Computed values

## amorphous In-Ga-Zn oxide (In:Ga:Zn = 1:1:4), In atom (neighbours O at 2.15, 2.18, 2.19, 2.26 and 2.43 Å; H at 1.77 Å; nearest metal Zn at 3.10 Å; 1.77 Å from the defect) at interstitial H (charge -1; as H on metal; nearest metals In at 1.8 Å, Ga at 2.4 Å, Zn at 2.6 Å, Zn at 2.7 Å and Ga at 3.3 Å)
HSE06 ΔSCF on r2SCAN geometries results
remark: not checked against measurements; a learned potential made the glass; usually not the lowest form at this charge; without the cell's charged background, about 0.2 eV higher per unit of positive charge
core-level In 3d binding-energy shift (relative to its element's mean in the defect-free film): -0.28 eV

## amorphous In-Ga oxide (In:Ga = 3:1), In atom (with a share of the trapped electrons; neighbours O at 2.10, 2.12, 2.21, 2.30 and 2.40 Å; nearest metal In at 2.80 Å; 2.69 Å from the defect) at interstitial H (charge -1; as a hydroxyl; nearest metals In at 2.7 Å, In at 2.7 Å, In at 2.7 Å, In at 2.8 Å and In at 2.9 Å)
HSE06 ΔSCF on r2SCAN geometries results
remark: not checked against measurements; a learned potential made the glass; it may ionize in a larger cell; metals trap two of the electrons, and in HSE06 such forms are almost never as stable as charge +1; without the cell's charged background, about 0.2 eV higher per unit of positive charge
core-level In 3d binding-energy shift (relative to its element's mean in the defect-free film): -0.96 eV

## Al2O3 on InGaZn4O7 (both amorphous), In atom (bonded to 4 O at 2.05 to 2.17 Å; 5.0 Å into the amorphous InGaZn4O7 from the interface) in a stack
PBEsol ΔSCF on HSE06 geometries results
remark: atoms' shifts narrowly missed their lab check; one small model of the interface
core-level In 3d binding-energy shift (relative to the mean line inside the amorphous InGaZn4O7): 0.19 eV
initial-state part of the In 3d shift (relative to the mean line inside the amorphous InGaZn4O7): 0.17 eV
final-state (screening) part of the In 3d shift (relative to the mean line inside the amorphous InGaZn4O7): 0.02 eV

## amorphous In-Ga-Zn oxide (In:Ga:Zn = 3:1:1), In atom (neighbours O at 2.06, 2.08, 2.12, 2.12 and 2.62 Å; nearest metal Zn at 3.00 Å; 2.59 Å from the defect) at an O vacancy (charge +2; the missing O was bonded to 2 In and 1 Zn; nearest metals In at 2.6 Å, In at 2.6 Å, Zn at 2.9 Å, Ga at 3.1 Å and In at 3.5 Å)
LAK ΔSCF on r2SCAN geometries results
remark: not checked against measurements; a learned potential made the glass; includes a lasting rearrangement of the glass; without the cell's charged background, about 0.2 eV higher per unit of positive charge
core-level In 3d binding-energy shift (relative to its element's mean in the defect-free film): 0.04 eV

## amorphous InGaZnO4, In atom (neighbours O at 2.07, 2.11, 2.25, 2.26, 2.27 and 2.29 Å; nearest metal Zn at 3.09 Å; 3.21 Å from the defect) at interstitial H (charge +1; as a hydroxyl; nearest metals Zn at 2.5 Å, In at 2.6 Å, Ga at 3.0 Å, In at 3.0 Å and In at 3.2 Å)
r2SCAN ΔSCF results
remark: not checked against measurements; a learned potential made the glass; includes a lasting rearrangement of the glass; without the cell's charged background, about 0.2 eV higher per unit of positive charge
core-level In 3d binding-energy shift (relative to its element's mean in the defect-free film): 0.01 eV

## zinc-blende InP, phosphorus–indium divacancy (V_P–V_In), charge -2, atom: In with 4 P at 2.52 to 2.59 Å, 4.0 Å from the defect
HSE06 ΔSCF on r2SCAN geometries results
remark: such values missed their lab check, which had only other elements; one k-point can split like atoms by about 0.3 eV
core-level In 3d binding-energy shift (relative to the perfect crystal): -0.74 eV

## amorphous In-Zn oxide (In:Zn = 2:1), In atom (neighbours O at 2.12, 2.17, 2.17, 2.20, 2.21 and 2.24 Å; nearest metal Zn at 3.02 Å), defect-free, quenched sample 1
LAK ΔSCF on r2SCAN geometries results
remark: not checked against measurements; a learned potential made the glass
core-level In 3d binding-energy shift (relative to its element's mean in the defect-free film): -0.26 eV

## Al2O3 on InGaZnO4 (both amorphous), In atom (bonded to 5 O at 2.00 to 2.43 Å; 2.1 Å from the defect's centre; 1.1 Å into the amorphous InGaZnO4 from the interface) at an O vacancy (charge +2; 0.4 Å into the amorphous Al2O3 from the interface) in a stack
HSE06 ΔSCF results
remark: atoms' shifts narrowly missed their lab check; one small model of the interface; includes a wider rearrangement of the stack; atoms move off their sites
core-level In 3d binding-energy shift (relative to the same atom without the defect): 0.00 eV

## a-In2O3, In atom (neighbours O at 2.14, 2.15, 2.17, 2.20 and 2.20 Å; nearest metal In at 3.12 Å; 2.14 Å from the defect) at an O vacancy (charge +2; the missing O was bonded to 3 In; nearest metals In at 2.1 Å, In at 2.5 Å, In at 3.3 Å, In at 3.4 Å and In at 3.5 Å)
r2SCAN ΔSCF results
remark: not checked against measurements; a learned potential made the glass; includes a lasting rearrangement of the glass; without the cell's charged background, about 0.2 eV higher per unit of positive charge
core-level In 3d binding-energy shift (relative to its element's mean in the defect-free film): 0.68 eV

## amorphous indium gallium zinc oxide with an atomic ratio of In:Ga:Zn = 3:2:1, In atom (neighbours O at 2.03, 2.07, 2.09, 2.23 and 2.27 Å; nearest metal Zn at 3.08 Å), melt-quench model no. 2, without defects
LAK ΔSCF on r2SCAN geometries results
remark: not checked against measurements; a learned potential made the glass
core-level In 3d binding-energy shift (relative to its element's mean in the defect-free film): -0.11 eV

## amorphous indium gallium zinc oxide with an atomic ratio of In:Ga:Zn = 10:1:1, In atom (neighbours O at 2.15, 2.18, 2.20, 2.20, 2.28 and 2.32 Å; nearest metal In at 3.18 Å; 3.63 Å from the defect) at interstitial H (charge +1; as a hydroxyl; nearest metals In at 2.5 Å, In at 2.6 Å, In at 2.6 Å, In at 2.9 Å and In at 3.1 Å)
HSE06 ΔSCF on r2SCAN geometries results
remark: not checked against measurements; a learned potential made the glass; without the cell's charged background, about 0.2 eV higher per unit of positive charge
core-level In 3d binding-energy shift (relative to its element's mean in the defect-free film): -0.09 eV

## amorphous indium gallium zinc oxide with an atomic ratio of In:Ga:Zn = 2:1:1, In atom (with a share of the trapped electrons; neighbours O at 2.15 and 2.55 Å; H at 2.34 Å; nearest metal Zn at 2.95 Å; 2.34 Å from the defect) at an O vacancy holding one H (charge -1; as H on metal; the missing O was bonded to 1 In, 1 Ga and 1 Zn; nearest metals In at 2.2 Å, In at 2.6 Å, Ga at 3.3 Å, Zn at 3.6 Å and Ga at 3.8 Å)
r2SCAN ΔSCF results
remark: not checked against measurements; a learned potential made the glass; it may ionize in a larger cell; metals trap two of the electrons, and in HSE06 such forms are almost never as stable as charge +1; includes a lasting rearrangement of the glass; without the cell's charged background, about 0.2 eV higher per unit of positive charge
core-level In 3d binding-energy shift (relative to its element's mean in the defect-free film): -0.57 eV

## amorphous In-Zn oxide (In:Zn = 1:2), In atom (with a share of the trapped electrons; neighbours O at 2.12, 2.13, 2.25, 2.40 and 2.57 Å; nearest metal Zn at 2.68 Å; 3.93 Å from the defect) at interstitial H (charge -1; as a hydroxyl; nearest metals Zn at 2.4 Å, In at 2.4 Å, In at 2.8 Å, Zn at 3.0 Å and In at 3.0 Å)
HSE06 ΔSCF on r2SCAN geometries results
remark: not checked against measurements; a learned potential made the glass; it may ionize in a larger cell; metals trap two of the electrons, and in HSE06 such forms are almost never as stable as charge +1; without the cell's charged background, about 0.2 eV higher per unit of positive charge
core-level In 3d binding-energy shift (relative to its element's mean in the defect-free film): -0.26 eV

## amorphous In-Ga-O with In:Ga = 1:1, In atom (with a share of the trapped electrons; neighbours O at 2.10, 2.16, 2.21 and 2.26 Å; nearest metal Ga at 2.53 Å; 4.94 Å from the defect) at interstitial H (charge -1; as a hydroxyl; nearest metals Ga at 2.6 Å, In at 2.6 Å, In at 2.6 Å, In at 2.7 Å and In at 3.2 Å)
r2SCAN ΔSCF results
remark: not checked against measurements; a learned potential made the glass; it may ionize in a larger cell; metals trap two of the electrons, and in HSE06 such forms are almost never as stable as charge +1; without the cell's charged background, about 0.2 eV higher per unit of positive charge
core-level In 3d binding-energy shift (relative to its element's mean in the defect-free film): -0.64 eV

## pseudomorphic In0.5Ga0.5As/InP(001), In atom (bonded to 4 As at 2.62 to 2.63 Å; 2.2 Å into the In0.5Ga0.5As from the interface) in a stack
HSE06 ΔSCF results
remark: atoms' shifts narrowly missed their lab check; one small model of the interface; the alloy is an ordered stand-in
core-level In 3d binding-energy shift (relative to the mean line inside the In0.5Ga0.5As): 0.03 eV

## amorphous indium gallium zinc oxide with an atomic ratio of In:Ga:Zn = 4:1:1, In atom (with a share of the trapped electrons; neighbours O at 2.06, 2.10 and 2.16 Å; nearest metal In at 2.90 Å; 3.69 Å from the defect) at an O vacancy holding one H (charge -1; as H on metal; the missing O was bonded to 4 In; nearest metals In at 1.8 Å, In at 2.0 Å, In at 2.6 Å, In at 2.8 Å and In at 3.4 Å)
LAK ΔSCF on r2SCAN geometries results
remark: not checked against measurements; a learned potential made the glass; it may ionize in a larger cell; metals trap two of the electrons, and in HSE06 such forms are almost never as stable as charge +1; without the cell's charged background, about 0.2 eV higher per unit of positive charge
core-level In 3d binding-energy shift (relative to its element's mean in the defect-free film): -0.51 eV

## amorphous indium gallium zinc oxide with an atomic ratio of In:Ga:Zn = 2:2:1, In atom (neighbours O at 2.10, 2.11, 2.15, 2.16, 2.29 and 2.41 Å; nearest metal In at 3.15 Å), melt-quench model no. 8, without defects
HSE06 ΔSCF on r2SCAN geometries results
remark: not checked against measurements; a learned potential made the glass
core-level In 3d binding-energy shift (relative to its element's mean in the defect-free film): -0.23 eV

## amorphous indium gallium zinc oxide with an atomic ratio of In:Ga:Zn = 3:1:2, In atom (with a share of the trapped electrons; neighbours O at 2.19, 2.19 and 2.23 Å; H at 2.33 Å; nearest metal In at 3.02 Å; 2.1 Å from the defect) at an O vacancy holding one H (charge -1; as H on metal; the missing O was bonded to 2 In, 1 Ga and 1 Zn; nearest metals Zn at 1.9 Å, Ga at 2.0 Å, In at 2.1 Å, In at 2.4 Å and Ga at 3.4 Å)
HSE06 ΔSCF on r2SCAN geometries results
remark: not checked against measurements; a learned potential made the glass; it may ionize in a larger cell; metals trap two of the electrons, and in HSE06 such forms are almost never as stable as charge +1; without the cell's charged background, about 0.2 eV higher per unit of positive charge
core-level In 3d binding-energy shift (relative to its element's mean in the defect-free film): -0.48 eV

## amorphous indium gallium zinc oxide with an atomic ratio of In:Ga:Zn = 1:4:1, In atom (with a share of the trapped electrons; neighbours O at 2.18, 2.19, 2.23 and 2.34 Å; nearest metal Ga at 2.60 Å; 2.74 Å from the defect) at interstitial H (charge -1; as a hydroxyl; nearest metals Ga at 2.4 Å, Ga at 2.4 Å, Ga at 2.5 Å, In at 2.7 Å and In at 2.9 Å)
HSE06 ΔSCF on r2SCAN geometries results
remark: not checked against measurements; a learned potential made the glass; metals trap two of the electrons, and in HSE06 such forms are almost never as stable as charge +1; includes a lasting rearrangement of the glass; without the cell's charged background, about 0.2 eV higher per unit of positive charge
core-level In 3d binding-energy shift (relative to its element's mean in the defect-free film): -0.08 eV

## amorphous In-Zn-O with In:Zn = 1:5, In atom (neighbours O at 2.06, 2.08, 2.10, 2.16 and 2.18 Å; nearest metal Zn at 2.90 Å; 2.93 Å from the defect) at an O vacancy (charge +2; the missing O was bonded to 3 In; nearest metals In at 2.1 Å, In at 2.3 Å, In at 2.9 Å, Zn at 2.9 Å and Zn at 3.1 Å)
LAK ΔSCF on r2SCAN geometries results
remark: not checked against measurements; a learned potential made the glass; includes a lasting rearrangement of the glass; without the cell's charged background, about 0.2 eV higher per unit of positive charge
core-level In 3d binding-energy shift (relative to its element's mean in the defect-free film): -0.48 eV

## amorphous In-Ga oxide (In:Ga = 2:1), In atom (with a share of the trapped electrons; neighbours O at 2.09, 2.25, 2.35, 2.40, 2.42 and 2.46 Å; nearest metal In at 2.90 Å; 6.41 Å from the defect) at interstitial H (charge -1; as a hydroxyl; nearest metals Ga at 2.3 Å, In at 2.6 Å, Ga at 2.7 Å, In at 3.0 Å and Ga at 3.5 Å)
HSE06 ΔSCF on r2SCAN geometries results
remark: not checked against measurements; a learned potential made the glass; it may ionize in a larger cell; metals trap two of the electrons, and in HSE06 such forms are almost never as stable as charge +1; includes a lasting rearrangement of the glass; without the cell's charged background, about 0.2 eV higher per unit of positive charge
core-level In 3d binding-energy shift (relative to its element's mean in the defect-free film): -0.73 eV

## amorphous In-Zn-O with In:Zn = 5:1, In atom (with a share of the trapped electrons; neighbours O at 2.09, 2.10 and 2.13 Å; nearest metal Zn at 2.59 Å; 1.66 Å from the defect) at an O vacancy (charge 0; the missing O was bonded to 1 In and 2 Zn; nearest metals In at 1.7 Å, Zn at 1.7 Å, Zn at 2.6 Å, In at 3.5 Å and In at 3.6 Å)
LAK ΔSCF on r2SCAN geometries results
remark: not checked against measurements; a learned potential made the glass
core-level In 3d binding-energy shift (relative to its element's mean in the defect-free film): -0.65 eV

## amorphous In-Ga-Zn oxide (In:Ga:Zn = 1:1:2), In atom (neighbours O at 2.14, 2.16, 2.17, 2.23, 2.28 and 2.31 Å; nearest metal Zn at 2.79 Å; 3.24 Å from the defect) at interstitial H (charge +1; as a hydroxyl; nearest metals Zn at 2.3 Å, Ga at 2.4 Å, Ga at 2.7 Å, Zn at 2.9 Å and Zn at 3.1 Å)
r2SCAN ΔSCF results
remark: not checked against measurements; a learned potential made the glass; includes a lasting rearrangement of the glass; without the cell's charged background, about 0.2 eV higher per unit of positive charge
core-level In 3d binding-energy shift (relative to its element's mean in the defect-free film): -0.01 eV

## amorphous In-Ga-O with In:Ga = 1:2, In atom (neighbours O at 2.08, 2.17, 2.18, 2.25, 2.27 and 2.36 Å; nearest metal Ga at 3.17 Å), melt-quench model no. 1, without defects
HSE06 ΔSCF on r2SCAN geometries results
remark: not checked against measurements; a learned potential made the glass
core-level In 3d binding-energy shift (relative to its element's mean in the defect-free film): 0.33 eV

## amorphous indium gallium zinc oxide with an atomic ratio of In:Ga:Zn = 5:1:3, In atom (neighbours O at 2.10, 2.12, 2.13, 2.13 and 2.17 Å; nearest metal Zn at 2.94 Å; 2.32 Å from the defect) at an O vacancy (charge +2; the missing O was bonded to 2 In, 1 Ga and 1 Zn; nearest metals In at 2.3 Å, In at 2.3 Å, Zn at 2.5 Å, Ga at 2.9 Å and In at 3.3 Å)
r2SCAN ΔSCF results
remark: not checked against measurements; a learned potential made the glass; the structure isn't a minimum in HSE06; includes a lasting rearrangement of the glass; without the cell's charged background, about 0.2 eV higher per unit of positive charge
core-level In 3d binding-energy shift (relative to its element's mean in the defect-free film): 0.30 eV

## SiO2 on InGaZnO4 (both amorphous), In atom (bonded to 4 O at 1.95 to 2.20 Å; 3.1 Å from the defect's centre; 0.7 Å into the amorphous SiO2 from the interface) at an O vacancy with added H (charge +3; 1.2 Å into the amorphous InGaZnO4 from the interface) in a stack
r2SCAN ΔSCF on HSE06 geometries results
remark: atoms' shifts narrowly missed their lab check; one small model of the interface; includes a wider rearrangement of the stack; atoms move off their sites; the passivant doesn't stay bonded at the defect; a final state kept from drawing electrons into an empty level; includes this model's interface dipole
core-level In 3d binding-energy shift (relative to the mean line inside the amorphous InGaZnO4 without the defect): 1.83 eV

## overlayer of Al2O3 on (001)-oriented InP terminated by indium atoms, In atom (bonded to 3 O at 2.05 to 2.37 Å and 2 P at 2.61 to 2.82 Å; 0.2 Å into the InP from the interface) in a stack
HSE06 ΔSCF results
remark: atoms' shifts narrowly missed their lab check; one small model of the interface
core-level In 3d binding-energy shift (relative to the mean line inside the InP): 0.40 eV

## amorphous In-Ga-Zn oxide (In:Ga:Zn = 4:2:3), In atom (with a share of the trapped electrons; neighbours O at 2.12, 2.23 and 2.30 Å; nearest metal In at 2.99 Å; 3.58 Å from the defect) at an O vacancy holding one H (charge -1; as H on metal; the missing O was bonded to 1 In, 1 Ga and 2 Zn; nearest metals Ga at 1.7 Å, Zn at 2.1 Å, In at 2.5 Å, Zn at 2.9 Å and Zn at 3.5 Å)
HSE06 ΔSCF on r2SCAN geometries results
remark: not checked against measurements; a learned potential made the glass; it may ionize in a larger cell; metals trap two of the electrons, and in HSE06 such forms are almost never as stable as charge +1; without the cell's charged background, about 0.2 eV higher per unit of positive charge
core-level In 3d binding-energy shift (relative to its element's mean in the defect-free film): -0.30 eV

## amorphous In-Zn-O with In:Zn = 1:1, In atom (neighbours O at 2.05, 2.06, 2.09, 2.22 and 2.36 Å; nearest metal Zn at 3.21 Å), melt-quench model no. 4, without defects
r2SCAN ΔSCF results
remark: not checked against measurements; a learned potential made the glass
core-level In 3d binding-energy shift (relative to its element's mean in the defect-free film): 0.31 eV

## amorphous indium gallium zinc oxide with an atomic ratio of In:Ga:Zn = 5:1:6, In atom (with a share of the trapped electrons; neighbours O at 2.06, 2.13, 2.25 and 2.27 Å; nearest metal Zn at 3.18 Å; 1.96 Å from the defect) at an O vacancy holding one H (charge -1; as H on metal; the missing O was bonded to 1 In, 1 Ga and 1 Zn; nearest metals In at 1.7 Å, In at 2.0 Å, In at 2.3 Å, Zn at 2.3 Å and Zn at 3.7 Å)
HSE06 ΔSCF on r2SCAN geometries results
remark: not checked against measurements; a learned potential made the glass; the structure isn't a minimum in HSE06; metals trap two of the electrons, and in HSE06 such forms are almost never as stable as charge +1; without the cell's charged background, about 0.2 eV higher per unit of positive charge
core-level In 3d binding-energy shift (relative to its element's mean in the defect-free film): -0.41 eV

## amorphous In-Zn-O with In:Zn = 1:3, In atom (with a share of the trapped electrons; neighbours O at 2.13, 2.15, 2.27 and 2.35 Å; nearest metal Zn at 2.70 Å; 6.16 Å from the defect) at interstitial H (charge -1; as a hydroxyl; nearest metals Zn at 2.4 Å, In at 2.5 Å, Zn at 2.6 Å, In at 2.6 Å and Zn at 2.8 Å)
r2SCAN ΔSCF results
remark: not checked against measurements; a learned potential made the glass; metals trap two of the electrons, and in HSE06 such forms are almost never as stable as charge +1; includes a lasting rearrangement of the glass; without the cell's charged background, about 0.2 eV higher per unit of positive charge
core-level In 3d binding-energy shift (relative to its element's mean in the defect-free film): -0.35 eV

## amorphous indium gallium zinc oxide with an atomic ratio of In:Ga:Zn = 1:3:6, In atom (with a share of the trapped electrons; neighbours O at 2.23, 2.26, 2.33 and 2.43 Å; nearest metal Zn at 2.97 Å; 3.5 Å from the defect) at interstitial H (charge -1; as a hydroxyl; nearest metals Zn at 2.5 Å, Zn at 2.6 Å, In at 2.7 Å, Ga at 3.0 Å and Zn at 3.0 Å)
HSE06 ΔSCF on r2SCAN geometries results
remark: not checked against measurements; a learned potential made the glass; it may ionize in a larger cell; metals trap two of the electrons, and in HSE06 such forms are almost never as stable as charge +1; includes a lasting rearrangement of the glass; without the cell's charged background, about 0.2 eV higher per unit of positive charge
core-level In 3d binding-energy shift (relative to its element's mean in the defect-free film): -1.18 eV